Computed values

PBE0-D3(BJ)//ωB97X-D3(BJ) gives gaseous WOI (name: iodooxotungsten) (remark: not checked against measurements; probably a little low, as the bonds to iodine come out too short) a vertical electron affinity of 1.62 eV.
ωB97M-V//ωB97X-D3(BJ) gives gaseous [AlF3]2 (name: aluminium trifluoride dimer) (remark: not checked against measurements) a vertical electron affinity of 0.01 eV, an electron affinity (adiabatic, anion rearranged) of 1.08 eV and a vertical detachment energy of the rearranged anion of 3.89 eV.
r2SCAN-D4//ωB97X-D3(BJ) gives gaseous Cu(thd) (name: (2,2,6,6-tetramethyl-3,5-heptanedionato)copper) (remark: not checked against measurements) a vertical electron affinity of 0.46 eV, an adiabatic electron affinity E_ea of 0.64 eV and a vertical detachment energy of the anion of 1.27 eV.
ωB97M-V//ωB97X-D3(BJ) predicts that gaseous CoMe(CO) (name: carbonyl(methyl)cobalt) (remark: not checked against measurements; spin-contaminated) has a vertical electron affinity of 0.78 eV.
PBE0-D3(BJ)//ωB97X-D3(BJ) gives gaseous PdF3 (name: palladium trifluoride) (remark: not checked against measurements) a vertical electron affinity of 4.09 eV, an adiabatic electron affinity E_ea of 4.47 eV and a vertical detachment energy of the anion of 4.80 eV.
r2SCAN-D4//ωB97X-D3(BJ) predicts that gaseous PtF (name: platinum monofluoride) (remark: not checked against measurements) has a vertical electron affinity of 2.48 eV and an adiabatic electron affinity E_ea of 2.53 eV.
B2GP-PLYP-D3(BJ)//ωB97X-D3(BJ) gives gaseous Mn(CO)5 (name: pentacarbonylmanganese) (remark: not checked against measurements; the double hybrid and the other functionals disagree) a vertical electron affinity of 2.82 eV, an adiabatic electron affinity E_ea of 3.66 eV and a vertical detachment energy of the anion of 4.28 eV.
ωB97M-V//ωB97X-D3(BJ) predicts that gaseous AlI3 (name: aluminium triiodide) (remark: not checked against measurements) has a vertical electron affinity of 0.28 eV, an adiabatic electron affinity E_ea of 1.70 eV and a vertical detachment energy of the anion of 2.62 eV.
B2GP-PLYP-D3(BJ)//ωB97X-D3(BJ) predicts that gaseous AgBr (name: silver monobromide) (remark: not checked against measurements) has a vertical electron affinity of 1.44 eV, an adiabatic electron affinity E_ea of 1.54 eV and a vertical detachment energy of the anion of 1.65 eV.
PBE0-D3(BJ)//ωB97X-D3(BJ) gives gaseous CoO(OH) (name: hydroxooxocobalt) (remark: not checked against measurements) a vertical electron affinity of 2.17 eV, an adiabatic electron affinity E_ea of 2.22 eV and a vertical detachment energy of the anion of 2.33 eV.
B2GP-PLYP-D3(BJ)//ωB97X-D3(BJ) gives gaseous NiMe2 (name: dimethylnickel) (remark: not checked against measurements; the double hybrid and the other functionals disagree; a ground state's spin is unsure; spin-contaminated; an electronic state is unsure) a vertical electron affinity of 0.38 eV.
B2GP-PLYP-D3(BJ)//ωB97X-D3(BJ) predicts that gaseous HfI2 (name: hafnium diiodide) (remark: not checked against measurements; probably a little low, as the bonds to iodine come out too short) has a vertical electron affinity of 1.38 eV and a vertical detachment energy of the anion of 1.52 eV.